First-principles data

Calculations on CsCl-type TiRu (-1.5% uniaxial strain along [111]) with PBEsol+DMFT yield a largest paramagnetic-state d-shell local moment at long times of 0.033 μB, a max. instantaneous d moment of 1.556 μB and a quasiparticle mass enhancement of 1.115.

With PBEsol+DMFT, we obtain for FePd5Sb [P4/mmm] (-0.75% uniaxial strain along [110]) a largest paramagnetic-state d-shell local moment at long times of 3.054 μB and a max. instantaneous d moment of 3.146 μB.

With PBEsol+DMFT, we obtain for NiNb2O6 [Cmmm] (remark: not the ground state) a largest paramagnetic-state d-shell local moment at long times of 1.853 μB and a max. instantaneous d moment of 1.897 μB.

With PBEsol+DMFT, we obtain for BaSrRu2O6 [Imm2] a largest paramagnetic-state d-shell local moment at long times of 1.139 μB, a max. instantaneous d moment of 1.822 μB and a quasiparticle mass enhancement of 2.377.

Calculations on Sr2Fe2BiAsN [Cm] with PBEsol+DMFT yield a largest paramagnetic-state d-shell local moment at long times of 0.957 μB, a max. instantaneous d moment of 2.067 μB and a quasiparticle mass enhancement of 1.943.

Calculations on CoNi [R-3m] (at 9 GPa) with PBEsol+DMFT yield a largest paramagnetic-state d-shell local moment at long times of 0.832 μB, a max. instantaneous d moment of 1.621 μB and a quasiparticle mass enhancement of 2.195.

With PBEsol+DMFT, we obtain for MgAg2MnO4 [P2/m] (-2.25% biaxial strain in the (001) plane) a largest paramagnetic-state d-shell local moment at long times of 2.965 μB and a max. instantaneous d moment of 3.159 μB.

With PBEsol+DMFT, we obtain for La2CuO4 [Cmce] (+1.5% biaxial strain in the (001) plane) a largest paramagnetic-state d-shell local moment at long times of 0.789 μB and a max. instantaneous d moment of 0.918 μB.

With PBEsol+DMFT, we obtain for Mn4NiAl5 [P4/mmm] (-2% biaxial strain in the (100) plane) a largest paramagnetic-state d-shell local moment at long times of 2.398 μB and a max. instantaneous d moment of 2.857 μB.

With PBEsol+DMFT, we obtain for Fe5Ir [Amm2] (+0.75% shear strain between [100] and [001]) a largest paramagnetic-state d-shell local moment at long times of 0.512 μB, a max. instantaneous d moment of 1.943 μB and a quasiparticle mass enhancement of 1.629.

Calculations on MnFe5Ga4 [P4/mmm] with PBEsol+DMFT yield a largest paramagnetic-state d-shell local moment at long times of 2.155 μB and a max. instantaneous d moment of 2.726 μB.

With PBEsol+DMFT, we obtain for Pd2NiSi4 [C2/m] (+1.6% uniaxial strain along [100]) a largest paramagnetic-state d-shell local moment at long times of 0.048 μB, a max. instantaneous d moment of 0.972 μB and a quasiparticle mass enhancement of 1.040.

Calculations on Rh5Fe [P4/mmm] (at 5 GPa) with PBEsol+DMFT (remark: not the ground state) yield a largest paramagnetic-state d-shell local moment at long times of 1.849 μB, a max. instantaneous d moment of 2.461 μB and a quasiparticle mass enhancement of 2.195.

With PBEsol+DMFT, we obtain for NbW3S7Te [P3m1] a largest paramagnetic-state d-shell local moment at long times of 0.211 μB, a max. instantaneous d moment of 1.689 μB and a quasiparticle mass enhancement of 1.126.

With PBEsol+DMFT, we obtain for cubic V3Si (-1.5% uniaxial strain along [111]) a largest paramagnetic-state d-shell local moment at long times of 0.297 μB, a max. instantaneous d moment of 1.870 μB and a quasiparticle mass enhancement of 1.302.

With PBEsol+DMFT, we obtain for Cs2RuCl5Br [I4mm] (-0.75% uniaxial strain along [100]) a largest paramagnetic-state d-shell local moment at long times of 1.750 μB and a max. instantaneous d moment of 2.132 μB.

Calculations on MoSeTe [P3m1] with PBEsol+DMFT yield a largest paramagnetic-state d-shell local moment at long times of 0.115 μB, a max. instantaneous d moment of 1.821 μB and a quasiparticle mass enhancement of 1.144.

Calculations on Sc4RuCo [P4/mmm] with PBEsol+DMFT yield a largest paramagnetic-state d-shell local moment at long times of 0.432 μB, a max. instantaneous d moment of 1.452 μB and a quasiparticle mass enhancement of 1.340.

Calculations on Sr2Fe4GeP3 [Amm2] (+1.5% shear strain between [100] and [010]) with PBEsol+DMFT yield a largest paramagnetic-state d-shell local moment at long times of 0.248 μB, a max. instantaneous d moment of 1.707 μB and a quasiparticle mass enhancement of 1.366.

With PBEsol+DMFT, we obtain for VCo6Ge [P4/mmm] (-0.5% biaxial strain in the (001) plane) a largest paramagnetic-state d-shell local moment at long times of 0.830 μB, a max. instantaneous d moment of 1.846 μB and a quasiparticle mass enhancement of 1.774.

Calculations on RuNiF6 [R-3] (on the lattice of FeNiF6) with PBEsol+DMFT yield a largest paramagnetic-state d-shell local moment at long times of 1.904 μB and a max. instantaneous d moment of 2.088 μB.

Calculations on Fe4CoIn2 [R-3m] (+0.75% uniaxial strain along [0001]) with PBEsol+DMFT yield a largest paramagnetic-state d-shell local moment at long times of 2.163 μB and a max. instantaneous d moment of 2.520 μB.

Calculations on Re2MoSe4Te2 [P3m1] with PBEsol+DMFT yield a largest paramagnetic-state d-shell local moment at long times of 0.061 μB, a max. instantaneous d moment of 1.775 μB and a quasiparticle mass enhancement of 1.002.

With PBEsol+DMFT, we obtain for TaTiMn4B2 [Amm2] a largest paramagnetic-state d-shell local moment at long times of 0.404 μB, a max. instantaneous d moment of 1.960 μB and a quasiparticle mass enhancement of 1.437.